Computed values

HSE06 gives a neutral vanadium vacancy defect (Va(V)) (next to 2 Ni and 6 V) in V7Ni [No. 229] (32-atom host supercell, Ni-rich regime) (remark: doubtful: it includes the strain energy of another functional's geometry) an E_form of 2.76 eV.
HSE06 predicts that the (111) face of Co3Ni [No. 221] (6.0 Å thick) has a calculated electronic band gap of 0.00 eV.